- low-density non-crystalline InGaZnO4 (mass density 5.24 g/cm³), O atom (bonded to 2 Ga and 1 Zn at 1.83 to 1.93 Å), pristine, quenched model 3: HSE06 on r2SCAN geometries (remark: such values missed their lab check; a learned potential made the glass) C_Q(¹⁷O) 4.33 MHz